Simulation summary

HSE06 gives a hexagonal BaYZn3GaO7(10-10) slab in P6_3mc, No. 186 (terminated by a half-occupied layer of O over BaYZn, from the bulk band edges) an IP of 6.31 eV.

HSE06 predicts that a LiNbO3-type lithium metatantalate(10-10) slab (terminated by O over LiTaO, from the bulk band edges) has an IP of 8.80 eV.

r2SCAN gives the (10-11) surface of YF3 in P-3c1 (ending in F over half a plane of F, half a plane of F and Y, from the bulk band edges) an IP of 9.51 eV.

HSE06 predicts that an orthorhombic Ca3InP3(1 0 1) slab in Pnma, No. 62 (terminated by Ca over Ca, P and P, from the bulk band edges) has an IP of 3.02 eV.

r2SCAN gives a hexagonal Ca5P3H(10-10) slab in P6_3/mcm, No. 193 (terminated by P over Ca, from the bulk band edges) an IP of 4.10 eV.

HSE06 predicts that an orthorhombic BaAg2SnS4(0 1 0) slab in I222, No. 23 (terminated by 2 S over BaAg2Sn, from the bulk band edges) has an IP of 5.55 eV.

r2SCAN+U predicts that the (210) surface of Mn3SiO4F2 in Pnma (ending in Mn over F (out of OF), O (out of OF) and MnSiO2, from the bulk band edges) has an IP of 5.10 eV.

r2SCAN gives the (0 1 0) face of gunningite (ZnSO4·H2O) (terminated by 2 O over 2 H, from the bulk band edges) an IP of 8.50 eV.

HSE06 gives a monoclinic Y2MgVO6(0 0 1) slab in P2_1/c, No. 14 (terminated by 0.5 O (out of 2 O) over Y2O2, 2 O, MgV, 2 O, Y2O2, 2 O and MgV, from the bulk band edges) an IP of 5.92 eV.

HSE06 predicts that a triclinic SrCo(CO3)2(0 1 1) slab in P-1, No. 2 (terminated by O over O and C, from the bulk band edges) has an IP of 6.50 eV.

r2SCAN+U predicts that a weberite-type Ag2ZnFeF7(1 1 0) slab (terminated by a half-occupied layer of F over F and F, from the bulk band edges) has an IP of 6.61 eV.

r2SCAN gives a scheelite-type gadolinium orthovanadate(1 0 1) slab (terminated by Gd over O, from the bulk band edges) an IP of 6.05 eV.

HSE06 predicts that a tetragonal Sr4Bi2O(1 0 3) slab in I4/mmm, No. 139 (terminated by a half-occupied layer of Sr over Bi, from the bulk band edges) has an IP of 2.19 eV.

HSE06 predicts that a rhombohedral Ti2FeNiSb2(01-12) slab in R3m, No. 160 (terminated by 2 Ti over FeNi, from the bulk band edges) has an IP of 4.27 eV.

HSE06 gives a trigonal KNaThF6(01-11) slab in P-3, No. 147 (terminated by F over KF2, from the bulk band edges) an IP of 10.04 eV.

HSE06 gives the (110) surface of Sb2O3 in Pccn (ending in Sb over O, from the bulk band edges) an IP of 5.63 eV.